PBE+D3(BJ) gives W4Se7S in Cm (-3% isotropic strain within the (001) plane) a volume per atom of 18.6 Å^3/atom.

PET-OMat-S (machine-learned potential) gives NbAu3S2Te2 in Cmm2 (remark: doubtful: it relaxed to a cell whose proportions differ from the given one's by over 8%) a volume per atom of 26.8 Å^3/atom.

PBEsol gives MoW3 in R-3m a volume per atom of 15.6 Å^3/atom.

PBE+U gives CdCoAs2O7 in C2/c a volume per atom of 15.7 Å^3/atom.

PET-OMat-S (machine-learned potential) gives PtRu2 in P-3m1 a volume per atom of 14.4 Å^3/atom.

PET-OMAD-S (machine-learned potential) predicts that Sn2Cu3Ag2Pd in Pm has a volume per atom of 15.6 Å^3/atom.

PET-OMat-S (machine-learned potential) predicts that W2CdMgO8 in P2 has a volume per atom of 12.4 Å^3/atom.

PBE predicts that Sn2Cu3Co3 in R-3m has a volume per atom of 13.8 Å^3/atom.

Tersoff (force field) gives SiGe in Cc a volume per atom of 21.3 Å^3/atom.

PET-OMat-S (machine-learned potential) predicts that FeMnPdNi in Pmmm (+2% uniaxial strain along [010]) has a volume per atom of 13.1 Å^3/atom.

MACE-MPA-0 (machine-learned potential) gives BiPtRhLi in F-43m a volume per atom of 17.0 Å^3/atom.

MACE-MPA-0 (machine-learned potential) predicts that Al3P2As in Imm2 has a volume per atom of 21.5 Å^3/atom.